DFT results

Crystal, Symmetry, System, Method, Remark, Result
α-Al2O3, R-3c, "Au on Al's site, net spin 1 μB at charge +1 and 2 μB at charge 0", HISS, such values missed their lab check, vertical emission energy if radiative (electron capture at charge +1) 4.88 eV; vertical photoionization energy (electron release from charge 0) 7.97 eV; vertical emission energy if radiative (hole capture at charge 0) 1.48 eV; vertical photoionization energy (hole release from charge +1) 4.56 eV
non-crystalline In-Ga oxide of metal composition In:Ga = 2:1, -, "In atom (bonded to 6 O at 2.13 to 2.30 Å), defect-free, melt-quenched sample 5", r²SCAN with semicore states, "such values missed their lab check, which had only other elements; a learned potential made the glass", quadrupole coupling C_Q of ¹¹⁵In 209 MHz
gallium vacancy near the interface of Si3N4 with the two polar faces of Al0.25Ga0.75N, -, "0.7 Å deep in Al0.25Ga0.75N, measured from interface 1 (metal-polar (0001) face of Al0.25Ga0.75N against Si3N4), 4 N neighbours", TASK, one site in one model; includes a wider rearrangement of the stack; the same calculation in HSE06 missed its lab check, transition level above valence band of Al0.25Ga0.75N (+1/-1) 1.32 eV
CHOH on I-precovered Mo(110) (5.3 I/nm²), -, supercell area of 1.12 nm², optB88-vdW//rev-vdW-DF2, the same calculation in rev-vdW-DF2 missed its lab check on clean surfaces, "formation energy (against CH4(g), H2O(g) and H2(g)) 1.69 eV"